{"formula": "GeSi3C3Sn", "sg": "Cm", "case": "+2.25% biaxial strain parallel to (001), zero out-of-plane strain", "xc": "GGA-PBEsol", "calculated Eg [eV]": 0.00}
{"formula": "In3GaPSb3", "sg": "Pmm2", "case": "+2.25% biaxial strain parallel to (001), zero out-of-plane strain", "xc": "PBEsol+D3", "calculated Eg [eV]": 0.00}
{"formula": "Ta2NbN3", "sg": "Cm", "case": "(001) plane strained biaxially by +2%", "xc": "rev-vdW-DF2", "calculated Eg [eV]": 0.00}
{"formula": "HfSi3C4", "sg": "P3m1", "case": "at 1.5 GPa", "xc": "GFN1-xTB (tight binding)", "calculated Eg [eV]": 1.27}